DFT results

Co3NiSi8 (space group I4/mmm), neutral O interstitial, 24-atom cell by r2SCAN meta-GGA → density of electronic states g(E) within roughly 0.4 eV on either side of the Fermi level 0.221 states/eV per atom
TlSe-type thallium indium selenide by RPBE → average electron effective mass 0.40 m₀